The recoil ejection of MoH from the surface of initially bare Mo(110), then modified (added H: 1.2 per nm²) (kick along the outward normal to the group MoH as a whole with ligands that it shared with its neighbours, which has 10 Mo-Mo and 2 H-Mo bonds to the surface and whose Mo lies 1.11 Å below the highest atom, 0.84 nm² cell at 0 K) was studied in DFT (r2SCAN), where its mean length of its Mo-Mo bonds to the surface (before the kick) equals 2.87 Å, its mean length of its H-Mo bonds to the surface (before the kick) equals 1.99 Å, its Mo-H bond length within the group (before the kick) equals 2.04 Å, its total Bader charge of the group (before the kick) equals -0.37 e, its Bader charge of the kicked Mo (before the kick) equals 0.07 e and its mean Bader charge of the Mo bonded to it (before the kick) equals 0.02 e.